Simulation summary

r²SCAN+rVV10 run on InTeCl (indium telluride chloride) (Pnnm) finished: lowest optical phonon frequency at Γ = 23 cm⁻¹, highest phonon frequency at Γ with the non-analytical term correction = 327 cm⁻¹
r²SCAN+rVV10 run on Lu2AgCuTe4 (P3m1) finished: lowest optical phonon frequency at Γ = 21 cm⁻¹, maximum phonon frequency ω_max = 182 cm⁻¹
r²SCAN run on NaPdH3 (Pm-3m) finished: lowest optical phonon frequency at Γ = 172 cm⁻¹, maximum zone-center phonon frequency without the nonanalytic correction = 1377 cm⁻¹
r²SCAN+rVV10 run on CsHgSbSe3 (Cmc21) finished: lowest optical phonon frequency at Γ = -58 cm⁻¹, highest phonon frequency at Γ with the non-analytical term correction = 217 cm⁻¹